A (211) slab of TaW7 (Im-3m, #229) (slab: large) was studied in RPBE, where its CO adsorption energy (RPBE) equals -1.739 eV.
Within r²SCAN, tantala (Pmmn, #59) is found to have a D_calc of 7.59 g cm⁻³, an energy above the lowest-energy combination of other phases of 13 meV atom⁻¹ and a crystal binding energy relative to isolated atoms of 7.34 eV per atom. Experiment gives Ta2O5 (phase not stated) a density of 8.2 g/cm³ (given as specific gravity) and a cohesive energy of 7.16 eV per atom (atomization enthalpy at 298 K, from measured heats, thermochemical cycle).
A (001) slab of Au6CdIn (Amm2, #38) was studied in the study of adsorption in BEEF-vdW (on RPBE's structures), where its BEEF-vdW error estimate for E_ads(H) equals 0.22 eV, its BEEF-vdW error estimate for E_ads(O) equals 0.29 eV and its Bayesian error estimate (BEEF-vdW) for the difference in hydrogen and oxygen adsorption energies equals 0.34 eV.
InOsO4 (P21/c) was studied in r2SCAN (on a learned potential's structures, which DFT didn't relax again where its forces were small, with any size correction from that potential's own relaxations), where its oxygen vacancy migration energy for three-dimensional diffusion equals 1.96 eV.